## tetragonal AlGa6La (P4/mmm)
r2SCAN meta-GGA results
ab-plane electron-phonon resistivity at room temperature: 13.70 micro-ohm cm
ρph(300 K) along c: 74.78 micro-ohm cm
EPC constant λ: 0.712
electron mean free path λ (300 K): 6.491 nm

## hexagonal Cu2ZrGe (P63/mmc)
MS0 results
remark: doubtful: it includes the strain energy of another functional's geometry
enthalpy of formation: -0.4 eV per atom

## cubic AlLiCs2Cl6 (Fm-3m)
HSE06 hybrid DFT results
calculated E_gap: 5.4 eV

## zinc metagermanate ilmenite, (0001)-plane biaxial strain: +2.4%, cell clamped out of plane
HSE06 hybrid DFT results
calculated lowest direct bandgap: 4.033 eV

## orthorhombic RbAsSe3 (Immm)
DFT (PBEsol) results
enthalpy of formation: -0.4 eV per atom

## trigonal PSeCl (P3m1)
DFT-LDA results
elastic modulus C13: 15.74 GPa
elastic modulus C33: 41.03 GPa
elastic modulus C44: 14.26 GPa
isotropic Poisson ratio (VRH): 0.243

## Cs2SrRuO6 (Fm-3m)
PET-OMat-S (machine-learned potential) results
remark: without LO-TO splitting
ω_max(Γ): 720 1/cm

## MgZn3Se4 (P3m1), on the lattice of MgZn3S4
evGW0@r²SCAN results
calculated E_gap: 3.7 eV